DFT-r2SCAN predicts that Cs2AgCuF6 [I4/mmm] has an in-plane (ab) hole effective mass of 0.94 m_0 and a c-axis hole effective mass of 36 m_0.
r2SCAN+U+rVV10 gives AuFe₂RbBr₈ [P1̄, triclinic] a hole mass 17° off the (010) normal of 5.2 m_0, a hole effective mass at 16 degrees from the crystallographic a direction of 13 m_0 and a hole effective mass at 12° from the normal to the ab plane of 17 m_0.
r2SCAN+U gives CoF3 [P3121] an in-plane (ab) hole effective mass of 14 m_0.
DFT-r2SCAN predicts that RhKCs₂OF₅ [I4mm, tetragonal] has an in-plane (ab) hole effective mass of 7.0 m_0.